Calculated properties

## diamond (111) terminated with 2/3 H and 1/3 OH under −0.5% strain
hybrid DFT (HSE06) results
E_vac − E_VBM: 4.44 eV

## Si(111) surface with 2/3 ML Br and 1/3 ML NC
VASP (HSE06) results
E_vac − E_VBM: 6.83 eV
electron affinity: 5.66 eV